Computed values

With DFT (PBEsol), we obtain for Hf2RuZn(110) surface (space group P4/mmm, No. 123) (slab thickness = 6.8 Å) (remark: doubtful) a near-Fermi-level density of states (DOS, window half-width ≈ 0.2 eV) of 0.720 states/eV per atom.
With hybrid DFT (HSE06), we obtain for Y2SiSe (space group P4/mmm) a near-Fermi-level density of states (DOS, window half-width ≈ 0.4 eV) of 0.173 states/eV per atom.
Calculations on YSc3Al4O12 (space group Pm, No. 6) with r2SCAN+D3(BJ)-ATM yield a formation energy of -3.63 eV/atom.
With hybrid DFT (HSE06), we obtain for Na2H4NiSe2O10 (space group P-1) a calculated largest energy gap near the Fermi level of 5.362 eV, a calculated ε(lowest unoccupied) − ε(highest occupied) of 5.362 eV and a maximum spin magnetic moment on a single atom of 1.772 μ_B.
With DFT (r2SCAN), we obtain for YZr2Zn9 (space group C2/m, No. 12) a near-Fermi-level density of states (DOS, window half-width ≈ 0.4 eV) of 0.627 states/eV per atom.
Calculations on a neutral vacancy on the Cu sublattice (next to 3 Al, 1 Co, 3 Cu and 4 Hf) in Hf2CoCu3Al2 (space group P3m1, No. 156) (calculated in a cell of 32 atoms) with HSE12s yield a near-Fermi-level density of states (DOS, window half-width ≈ 0.4 eV) of 0.442 states/eV per atom.
Calculations on SrTa2O6(010) surface (space group C2/m, No. 12) (slab thickness = 7.7 Å) with HLE17 yield an E_vac − E_CBM of 3.90 eV.
With DFT (PBEsol), we obtain for Sn6SiGe3 (space group R3m) a formation energy of 0.06 eV/atom.
Calculations on a neutral Pt interstitial in Sr2PtH4 (space group I4/mmm) (35-atom cell) with DFT (LDA) yield a calculated largest energy gap near the Fermi level of 1.142 eV and a calculated ε(lowest unoccupied) − ε(highest occupied) of 0.000 eV.
Calculations on PtPd6Ag2(100) surface (space group C2/m, No. 12) (slab thickness = 4.1 Å) with DFT (PBEsol) yield a WF of 4.76 eV.
Calculations on MgCoGa2 (space group P21/c, No. 14) with DFT (r2SCAN) yield an average volume per atom of 14.9 Å3/atom.
Calculations on Mg2Ge2SbAs2P (space group C2, No. 5) with DFT (PBEsol) yield a formation energy of -0.19 eV/atom.
Calculations on the (11-20) surface of Y4SeS2 (space group R-3m) (7.7 Å film) with DFT (PBEsol) yield a WF of 2.90 eV.
With MACE-MPA-0 (machine-learned potential), we obtain for Mn2Sn3Pb (space group Fmm2, No. 42) an average volume per atom of 21.5 Å3/atom.
With DFT (r2SCAN), we obtain for Mo2SiGe3(010) surface (space group Cm, No. 8) (slab thickness = 6.5 Å) a surface energy σ of 2.25 J m-2.
With MS-PBEl, we obtain for a neutral vacancy on the Mg sublattice in MgZrPdAg (space group F-43m, No. 216) (calculated in a cell of 32 atoms) a near-Fermi-level density of states (DOS, window half-width ≈ 0.4 eV) of 0.664 states/eV per atom.